Computed values

Within GGA-PBEsol, NiAgCu6 [Pmm2] (+1% biaxial strain in the (010) plane) is found to have a volume of 12.1 Å³/atom.
Within r²SCAN, PAsTe₃ [P2₁/m] is found to have a volume of 29.1 Å³/atom.